Computed values

| Formula | Space group | System | Theory | Remark | Isotropic ¹³⁷Ba hyperfine coupling a [MHz] | Axial ¹³⁷Ba hyperfine coupling b (A∥ = a + 2b) [MHz] |
|---|---|---|---|---|---|---|
| monoclinic HfO2 | P21/c | Ba on Hf's site next to Nb on Hf's site, charge -2, spin 1/2, about C1 symmetry, nucleus: Ba with 7 O at 2.37 to 2.59 Å, part of the defect, 3.34 Å from the atom with the most spin | r2SCAN on HSE06 geometries | the isotropic part lacks core polarization | -3.57 | 0.48 |